Computed values

| compound | symmetry | case | theory | remark | result |
|---|---|---|---|---|---|
| Sr3Ir2Ga4 | C2/m, #12 | lanthanum replacing strontium (15-fold site), 1 out of 12 | SG4 | - | density of states within about 0.4 eV of the Fermi level 0.607 states/eV per atom |
| TiPdGe | P-62m, #189 | - | r2SCAN+SOC | - | density of states within about 0.4 eV of the Fermi level 0.576 states/eV per atom |
| A-site-ordered perovskite YV4Cu3O12 | - | neutral missing oxygen atom, 40-atom simulation cell | r2SCAN+D3(BJ) | - | density of states within about 0.4 eV of the Fermi level 0.315 states/eV per atom; spin polarisation near the Fermi level 99.20 %; net spin moment of the cell 6 μB; largest spin moment on one atom 1.046 μB |
| Au6Cu2Ga | C2/m, #12 | - | r2SCAN+SOC | - | density of states within about 0.4 eV of the Fermi level 0.285 states/eV per atom |
| Y2CrMoCSi2 | Cm, #8 | - | vdW-DF-cx | - | density of states within about 0.4 eV of the Fermi level 0.422 states/eV per atom |
| YNi4Zn8 | C2/m, #12 | platinum replacing nickel, 1 out of 8 | DFT (LDA) | - | density of states within about 0.4 eV of the Fermi level 0.509 states/eV per atom |
| FeIr2 | P21/m | neutral O interstitial, 24-atom cell | DFT-PBEsol | - | density of states within about 0.4 eV of the Fermi level 1.061 states/eV per atom; spin polarisation near the Fermi level -0.72 %; net spin moment of the cell 1.829 μB; largest spin moment on one atom 2.240 μB |
| Nb2CoNi3 | P6_3/mmc, #194 | iron replacing cobalt, 1 out of 6 | DFT-r2SCAN | - | density of states within about 0.4 eV of the Fermi level 1.117 states/eV per atom; spin polarisation near the Fermi level -6.44 %; largest spin moment on one atom 2.928 μB |
| Mo3Ir2Cu3 | R32 | - | r2SCAN+SOC | - | density of states within about 0.4 eV of the Fermi level 0.650 states/eV per atom |
| LaIr2Ge | I4_1/amd, #141 | - | rVV10 | - | density of states within about 0.4 eV of the Fermi level 0.425 states/eV per atom |
| Sc2MnPd9 | P4/mmm, #123 | hafnium replacing scandium, 1 out of 4 | WC | - | density of states within about 0.4 eV of the Fermi level 0.725 states/eV per atom; spin polarisation near the Fermi level 4.73 %; net spin moment of the cell 8.638 μB; largest spin moment on one atom 3.952 μB |
| Mg2ZrPt3 | P-3m1, #164 | neutral missing magnesium atom (site 1 of 3), 36-atom simulation cell | DFT-HSE06 | - | density of states within about 0.4 eV of the Fermi level 0.413 states/eV per atom |
| Ga3NPSb | C2 | Se substituting for Sb, 1 in 5 | r2SCAN+SOC | - | density of states within about 0.4 eV of the Fermi level 0.123 states/eV per atom |
| Ca2CoNiN2 | Pmmm, #47 | neutral interstitial helium atom, 24-atom simulation cell | DFT-PBEsol | doubtful: the cells may be in different spin or electronic states, so their differences needn't come from the stated change | density of states within about 0.4 eV of the Fermi level 0.502 states/eV per atom |
| triiron silicide (Fe3Si) | Fm-3m, #225 | copper replacing silicon, 1 out of 8 | DFT-PBEsol | - | density of states within about 0.4 eV of the Fermi level 0.987 states/eV per atom; spin polarisation near the Fermi level 12.04 %; net spin moment of the cell 39.78 μB; largest spin moment on one atom 2.470 μB |
| Ge5Te6 | C2/m, #12 | neutral interstitial hydrogen atom, 33-atom simulation cell | HISS | - | density of states within about 0.4 eV of the Fermi level 0.318 states/eV per atom |
| Hf2S3 | R-3, #148 | - | r2SCAN+SOC | - | density of states within about 0.4 eV of the Fermi level 0.367 states/eV per atom |
| TiNbMoS6 | - | nanosheet | GFN1-xTB (tight binding) | doubtful: the average over energy may be far from the value at the Fermi level itself, and can even change the other way | density of states within about 0.4 eV of the Fermi level 0.846 states/eV per atom |
| BaCoSi2 | Pmmn | Y substituting for Ba, 1 in 8 | r2SCAN+SOC | - | density of states within about 0.4 eV of the Fermi level 0.499 states/eV per atom |
| Ca2ZnNAs | P4/mmm | P substituting for As, 12.5% P | DFT (LDA) | - | density of states within about 0.4 eV of the Fermi level 0.117 states/eV per atom |
| RuNi3Si8 | Fmmm | neutral Ni interstitial, 24-atom cell | DFT-HSE06 | - | density of states within about 0.4 eV of the Fermi level 0.171 states/eV per atom |
| molybdenum phosphide (MoP) | P3m1, #156 | sodium replacing molybdenum, 1 out of 18 | DFT (LDA) | - | density of states within about 0.4 eV of the Fermi level 0.399 states/eV per atom |
| NbCo4Cu | F-43m, #216 | zinc replacing cobalt, 1 out of 16 | optB88-vdW | - | density of states within about 0.4 eV of the Fermi level 1.218 states/eV per atom; spin polarisation near the Fermi level -39.08 %; largest spin moment on one atom 0.786 μB |
| CaScHf2N4 | Imma, #74 | - | r2SCAN+D3(BJ)-ATM | - | density of states within about 0.4 eV of the Fermi level 0.156 states/eV per atom |
| Ba4ZnIn2 | I4/mmm, #139 | gallium replacing zinc, 1 out of 4 | DFT-PBEsol | - | density of states within about 0.4 eV of the Fermi level 0.904 states/eV per atom |
| NaCl-type indium phosphide | - | - | r2SCAN+D4 | - | density of states within about 0.4 eV of the Fermi level 0.461 states/eV per atom |
| Pt2GaSi | P21/m | neutral Si vacancy, 32-atom cell | DFT-r2SCAN | - | density of states within about 0.4 eV of the Fermi level 0.289 states/eV per atom |
| ScZrBi | I4/mmm, #139 | - | optB88-vdW | - | density of states within about 0.4 eV of the Fermi level 0.967 states/eV per atom |
| TaNb2Ru5 | Pbam, #55 | zirconium replacing tantalum, 1 out of 4 | r2SCAN+SOC | - | density of states within about 0.4 eV of the Fermi level 0.537 states/eV per atom |
| SrRhIrGe2 | I-4m2, #119 | - | DFT-PBEsol | - | density of states within about 0.4 eV of the Fermi level 0.318 states/eV per atom |
| Na2TiNi2S4 | P-1, #2 | platinum replacing nickel, 1 out of 6 | DFT-PBEsol | - | density of states within about 0.4 eV of the Fermi level 0.542 states/eV per atom |
| SrLaO | P-1, #2 | neutral missing lanthanum atom (site 1 of 2), 36-atom simulation cell | DFT-r2SCAN | - | density of states within about 0.4 eV of the Fermi level 0.802 states/eV per atom |